Calculated properties

r²SCAN run on excess Co atom in non-crystalline GeS₂, net charge 0, mean of per-cell minimum-energy sites (remark: this method missed its lab check; a learned potential made the glass; the guest binds to a flaw of the glass in some cells) finished: nearest-neighbour distance from Co = 2.24 angstrom
rev-vdW-DF2 run on hydroxylated (1̄11)-oriented monoclinic HfO₂ surface with 2.3 × 10¹⁴ terminal and 2.3 × 10¹⁴ bridging OH per cm², band of the Hf-F stretch of F bonded to Hf and Mo (3 modes per cell) at the reacting site after the step O-H* + MoF6 → O-MoF5* + HF, 1.3 nm² per periodic cell (remark: not checked against measurements; other bonds also changed, which the equation doesn't show; the product may have lower forms; less sure, as it couples to atoms that were held) finished: IR intensity per cell from the dynamic dipole normal to the surface = 7.1 km/mol